formula & space group & case & method & remark & result & observed \\
\hline
CCl2F3I & Cmce & - & r2SCAN+D3(BJ) & doubtful & effective mass of electrons 3.36 m_0 & - \\
GeIrMoRe & F-43m & - & rev-vdW-DF2 & - & density of electronic states g(E) within roughly 0.2 eV on either side of the Fermi level 1.097 states/eV per atom; Fermi velocity averaged over the Fermi surface 2.739 10⁵ m/s & - \\
Ni$_{3}$Pd & I4/mmm & - & HSE12s & doubtful: the run may have ended in a false, metastable or unconverged electronic or spin state & density of electronic states g(E) within roughly 0.2 eV on either side of the Fermi level 0.292 states/eV per atom; degree of spin polarisation around E$_{F}$ -31.90 %; maximum site-projected spin moment 1.399 μ_B & - \\
CsHgRbTe & F-43m & - & PET-OMAD-S (machine-learned potential) & - & volume per atom 40.3 A^3/atom & - \\
Be$_{5}$Hg$_{3}$S$_{7}$Se & P3m1 & - & BEEF-vdW & doubtful: it includes the strain energy of another functional's geometry & formation energy -0.52 eV atom⁻¹ & - \\
AlIn$_{7}$P$_{8}$ & Amm2 & - & r2SCAN+D3(BJ) & - & volume per atom 24.7 A^3/atom & - \\
Hf$_{3}$Se$_{9}$TeTi$_{2}$ & P3m1 & - & HSE06+D3(BJ) & doubtful: it includes the strain energy of another functional's geometry & formation energy -1.37 eV atom⁻¹ & - \\
Rb2Al2PbSn & P4mm & - & rSCAN & doubtful & density of electronic states g(E) within roughly 0.2 eV on either side of the Fermi level 0.165 states/eV per atom & - \\
SSeV & Pm & AFM stacking of FM (010) layers & rev-vdW-DF2 & - & volume per atom 18.0 A^3/atom & - \\
Al$_{4}$As$_{2}$GaP$_{3}$ & Cm & - & GFN1-xTB (tight binding) & - & Debye temperature (elastic) 390.9 K & - \\
Mg$_{5}$TiZr$_{4}$ & P4/mmm & +1% biaxial strain parallel to (001) & PBEsol & - & volume per atom 20.7 A^3/atom & - \\
Au$_{2}$CoNi$_{2}$ & I4mm & - & PBEsol & - & volume per atom 13.1 A^3/atom & - \\
In6AlP3As4 & R3m & - & PBEsol & - & density of electronic states g(E) within roughly 0.4 eV on either side of the Fermi level 0.438 states/eV per atom & - \\
P & R-3m & at 2 GPa & SCAN+rVV10 & - & effective mass of electrons 0.33 m_0 & P (black phosphorus, Cmce) at ambient pressure: electron mass = 0.103 m_e (single crystal, cyclotron mass, field perpendicular to bc plane, 1.3-3.2 meV, cyclotron resonance) \\
KMnVF6 & P312 & -1% biaxial strain in the (0001) plane & HSE06 & - & calculated band gap 3.57 eV & - \\
NiRu & Pm-3m & cell parameters taken from NiFe & PBEsol & - & nearest-neighbor distance averaged over all atoms 2.432 angstrom; ⟨d$_{NN}$⟩ (Ru site, 8-fold coordination) 2.432 angstrom & - \\
Ba$_{6}$SSe$_{4}$ & C2/m & +2% biaxial strain parallel to (100) & vdW-DF3-opt1 & - & E(ε) − E(0) 4.397 meV atom⁻¹; mean in-plane stress (negative in compression) 0.991 GPa & - \\
C$_{2}$MnW & P6$_{3}$/mmc & - & PBEsol & - & volume per atom 9.2 A^3/atom & - \\
Ga$_{3}$In$_{3}$P$_{2}$Sb$_{4}$ & Cm & +3% biaxial strain parallel to (001) & PBEsol & - & E(ε) − E(0) 15.82 meV atom⁻¹; mean in-plane stress (negative in compression) 2.871 GPa & - \\
AsHgSb & P3m1 & -1% biaxial strain parallel to (0001) & r2SCAN & - & volume per atom 27.1 A^3/atom & - \\
FeMn & P-6m2 & P-6m2 site ordering, fraction of unlike pairs = 64% & PBEsol & doubtful & formation energy 0.05 eV atom⁻¹ & - \\
Sc4In2GaN7 & I4mm & +1.6% uniaxial strain along [001] & r2SCAN & - & lattice parameter along the a axis 3.194 angstrom; c lattice constant 32.07 angstrom; ρ 5.860 g cm⁻³; nearest-neighbor distance averaged over all atoms 2.211 angstrom; distance from gallium to the closest atom in its first coordination shell 2.133 angstrom; largest Ga–ligand distance in the first coordination shell 2.259 angstrom & - \\
AgCuInY & F-43m & - & vdW-DF3-opt1 & without LO-TO splitting & highest Γ-point phonon frequency 174 cm-1 & - \\
MoN$_{2}$Zr & P3m1 & - & r2SCAN & - & formation energy -1.08 eV atom⁻¹ & - \\
Al$_{3}$CuIrPt & Pmm2 & - & r2SCAN & - & calculated band gap 0.00 eV & - \\
1T-HfTe$_{2}$ & - & +1.6% [11-20] uniaxial strain, lateral dimensions fixed & LDA & - & density of electronic states g(E) within roughly 0.2 eV on either side of the Fermi level 0.274 states/eV per atom; Fermi velocity averaged over the Fermi surface 4.033 10⁵ m/s; E(ε) − E(0) 1.948 meV atom⁻¹; applied uniaxial stress (σ > 0 for tension) 1.404 GPa & - \\
Ba$_{2}$Ge$_{4}$NiPtRu$_{2}$ & P-4m2 & +1.5% biaxial strain parallel to (001) & PET-MAD-S 1.6 (machine-learned potential) & - & E(ε) − E(0) 3.366 meV atom⁻¹; mean in-plane stress (negative in compression) 1.633 GPa & - \\
Bi$_{3}$S$_{4}$ & R-3m & - & r2SCAN+rVV10 & - & calculated band gap 0.00 eV & - \\
MnTe$_{2}$ & P6$_{3}$mc & - & MS-B86bl & - & density of electronic states g(E) within roughly 0.2 eV on either side of the Fermi level 0.423 states/eV per atom; degree of spin polarisation around E$_{F}$ 66.98 %; maximum site-projected spin moment 3.509 μ_B & MnTe2 (pyrite, Pa-3): ordered moment = 5 μB (for Mn) \\
Cu$_{4}$PdSn & C2 & - & PBEsol & - & formation energy -0.10 eV atom⁻¹ & - \\
C$_{2}$CuK$_{2}$O$_{6}$ & Fdd2 & at a pressure of 3 GPa & HISS & doubtful: the result may have an error that comes from the set-up or the analysis & direction-averaged hole mass m$_{h}$ (harmonic mean) 3.869 m_0 & - \\
Cs$_{2}$F$_{5}$In & P4/mmm & - & SevenNet-l3i5 (machine-learned potential) & - & volume per atom 24.7 A^3/atom & - \\